Calculated properties

Calculations on the junction between KTa0.25Nb0.75O3 and strontium titanate on SrTiO3(001) with a dielectric-dependent hybrid+SOC yield a ΔE_v (KTa0.25Nb0.75O3 relative to SrTiO3) of -0.305 eV, a calculated energy gap of KTa0.25Nb0.75O3 of 3.12 eV and a calculated energy gap of SrTiO3 of 3.45 eV. Calculations on the junction between ZnMgSe (Zn fraction 0.75) and AlPSb (Sb fraction 0.125) on AlAs0.5625P0.4375(110) with HSE06+SOC yield a ΔE_v (Zn0.75Mg0.25Se relative to AlP0.875Sb0.125) of -0.621 eV, a calculated energy gap of Zn0.75Mg0.25Se of 2.54 eV and a calculated energy gap of AlP0.875Sb0.125 of 1.74 eV. Calculations on the junction between gallium arsenide and Zn0.375Mg0.625S0.5Se0.5 on GaAs(110) with HSE06+SOC yield a ΔE_v (GaAs relative to Zn0.375Mg0.625S0.5Se0.5) of 1.76 eV, a calculated energy gap of GaAs of 1.30 eV and a calculated energy gap of Zn0.375Mg0.625S0.5Se0.5 of 3.37 eV. Calculations on the junction between InGaN (In fraction 0.125) and InGaN (In fraction 0.375) on In0.1875Al0.375Ga0.4375N(0001) with HSE06+SOC (remark: this method failed a lab check: barrier for holes) yield a ΔE_v (In0.125Ga0.875N relative to In0.375Ga0.625N) of -0.238 eV. Calculations on the junction between HgZnSe (Hg fraction 0.5) and InAlP (In fraction 0.4375) on In0.25Ga0.75As(110) with HSE06+SOC yield a ΔE_v (Hg0.5Zn0.5Se relative to In0.4375Al0.5625P) of 0.237 eV, a calculated energy gap of Hg0.5Zn0.5Se of 0.827 eV and a calculated energy gap of In0.4375Al0.5625P of 2.10 eV. With a dielectric-dependent hybrid+SOC, we obtain for the junction between lead titanate and lanthanum gallate on PbTiO3(001) a ΔE_v (PbTiO3 relative to LaGaO3) of 1.18 eV, a calculated energy gap of PbTiO3 of 2.47 eV and a calculated energy gap of LaGaO3 of 5.66 eV. With HSE06+SOC, we obtain for the junction between magnesium selenide and indium phosphide on InP(110) a ΔE_v (MgSe relative to InP) of -1.38 eV, a calculated energy gap of MgSe of 3.53 eV and a calculated energy gap of InP of 1.38 eV. With a dielectric-dependent hybrid+SOC, we obtain for the junction between β-Al0.75In0.25GaO3 and β-Al1.5In0.25Ga0.25O3 on β-AlGaO3(010) (remark: this method failed a lab check: barrier for holes) a ΔE_v (β-Al0.75In0.25GaO3 relative to β-Al1.5In0.25Ga0.25O3) of 0.236 eV. With a dielectric-dependent hybrid+SOC, we obtain for the junction between NaTa0.25Sb0.75O3 and lead titanate on CaTiO3(001) a ΔE_v (NaTa0.25Sb0.75O3 relative to PbTiO3) of -2.30 eV, a calculated energy gap of NaTa0.25Sb0.75O3 of 4.85 eV and a calculated energy gap of PbTiO3 of 2.16 eV. With a dielectric-dependent hybrid+SOC, we obtain for the junction between potassium niobate and calcium stannate on KTa0.25Nb0.75O3(001) a ΔE_v (KNbO3 relative to CaSnO3) of 0.806 eV, a calculated energy gap of KNbO3 of 2.89 eV and a calculated energy gap of CaSnO3 of 4.80 eV. With a dielectric-dependent hybrid+SOC, we obtain for the junction between β-(Al0.75In0.25)2O3 and β-(Al0.75Ga0.25)2O3 on β-Al0.5Ga1.5O3(−201) (remark: this method failed a lab check: barrier for holes) a ΔE_v (β-(Al0.75In0.25)2O3 relative to β-(Al0.75Ga0.25)2O3) of 0.408 eV. Calculations on the junction between MgZnO (Mg fraction 0.125) and MgZnO (Mg fraction 0.25) on Mg0.1875Zn0.8125O(0001) with HSE06+SOC (remark: this method failed a lab check: barrier for holes) yield a ΔE_v (Mg0.125Zn0.875O relative to Mg0.25Zn0.75O) of 0.109 eV. Calculations on the junction between In0.25Al0.75As0.375P0.625 and ZnSeTe (Te fraction 0.25) on GaAs(110) with HSE06+SOC yield a ΔE_v (In0.25Al0.75As0.375P0.625 relative to ZnSe0.75Te0.25) of -0.0705 eV, a calculated energy gap of In0.25Al0.75As0.375P0.625 of 2.01 eV and a calculated energy gap of ZnSe0.75Te0.25 of 1.95 eV. With a dielectric-dependent hybrid+SOC, we obtain for BiLuO3/LaYO3 on LaYO3(001) a ΔE_v (BiLuO3 relative to LaYO3) of 0.817 eV, a calculated energy gap of BiLuO3 of 3.57 eV and a calculated energy gap of LaYO3 of 6.86 eV. With a dielectric-dependent hybrid+SOC, we obtain for the junction between Sr0.5Ca0.5SnO3 and sodium tantalate on SrTiO3(001) a ΔE_v (Sr0.5Ca0.5SnO3 relative to NaTaO3) of -0.356 eV, a calculated energy gap of Sr0.5Ca0.5SnO3 of 5.00 eV and a calculated energy gap of NaTaO3 of 4.45 eV. Calculations on the junction between β-(In0.125Ga0.875)2O3 and β-AlGaO3 on β-Al0.25Ga1.75O3(−201) with a dielectric-dependent hybrid+SOC (remark: this method failed a lab check: barrier for holes) yield a ΔE_v (β-(In0.125Ga0.875)2O3 relative to β-AlGaO3) of 0.354 eV. Calculations on β-Al0.25In0.25Ga1.5O3/β-Al0.5In0.25Ga1.25O3 on β-Al0.5In0.25Ga1.25O3(−201) with a dielectric-dependent hybrid+SOC (remark: this method failed a lab check: barrier for holes) yield a ΔE_v (β-Al0.25In0.25Ga1.5O3 relative to β-Al0.5In0.25Ga1.25O3) of -0.0467 eV. Calculations on the junction between calcium stannate and lead titanate on K0.5Ag0.5NbO3(001) with a dielectric-dependent hybrid+SOC yield a ΔE_v (CaSnO3 relative to PbTiO3) of -1.86 eV, a calculated energy gap of CaSnO3 of 4.95 eV and a calculated energy gap of PbTiO3 of 2.42 eV. With HSE06+SOC, we obtain for the junction between InGaP (In fraction 0.1875) and ZnSSe (Se fraction 0.75) on In0.25Ga0.75P(110) a ΔE_v (In0.1875Ga0.8125P relative to ZnS0.25Se0.75) of 0.549 eV, a calculated energy gap of In0.1875Ga0.8125P of 2.20 eV and a calculated energy gap of ZnS0.25Se0.75 of 2.52 eV. Calculations on the junction between InGaN (In fraction 0.25) and AlGaN (Al fraction 0.125) on GaN(0001) with HSE06+SOC (remark: this method failed a lab check: barrier for holes) yield a ΔE_v (In0.25Ga0.75N relative to Al0.125Ga0.875N) of 0.373 eV. Calculations on KTaO3/AgTaO3 on KTaO3(001) with a dielectric-dependent hybrid+SOC yield a ΔE_v (KTaO3 relative to AgTaO3) of -0.693 eV, a calculated energy gap of KTaO3 of 3.77 eV and a calculated energy gap of AgTaO3 of 3.23 eV. Calculations on the junction between germanium and GaAsSb (Sb fraction 0.5625) on GaAs0.75Sb0.25(110) with HSE06+SOC yield a ΔE_v (Ge relative to GaAs0.4375Sb0.5625) of 0.0642 eV, a calculated energy gap of Ge of 0.312 eV and a calculated energy gap of GaAs0.4375Sb0.5625 of 0.759 eV. With HSE06+SOC, we obtain for AlN/Al0.75Ga0.25N on GaN(0001) (remark: this method failed a lab check: barrier for holes) a ΔE_v (AlN relative to Al0.75Ga0.25N) of -0.0897 eV. Calculations on the junction between β-(Al0.125Ga0.875)2O3 and β-Al0.75In0.25GaO3 on β-(Al0.125Ga0.875)2O3(010) with a dielectric-dependent hybrid+SOC (remark: this method failed a lab check: barrier for holes) yield a ΔE_v (β-(Al0.125Ga0.875)2O3 relative to β-Al0.75In0.25GaO3) of 0.0239 eV.